DFT results

Pd3Se4 in R-3m, rhombohedral, neutral Se antisite on the Pd site (next to 6 Se), 28-atom cell, Pd-rich
functional: r²SCAN
remark: doubtful: it includes the strain energy of another functional's geometry
energy of formation: 2.4 eV

SrPd4In in F-43m, cubic, neutral Pd antisite on the Sr site, 24-atom cell, from the pure elements
functional: GGA-PBEsol
energy of formation: 2.4 eV